Computed values

When the etch step (*Si)(*SiH)2SiH + NH3(g) → (*SiH)2SiH(NH2) + *SiH (NH3 breaking the Si-Si back bond) on (110)-oriented silicon in which every top surface atom carries one H atom (1.25 nm² surface cell) is calculated with HSE06-D3(BJ)//r2SCAN+rVV10 with a CCSD(T) cluster correction (remark: not checked against measurements), the E$_{ads}$ of the reactant (negative if bound) is -0.13 eV and the product energy relative to the separated reactants is 0.25 eV.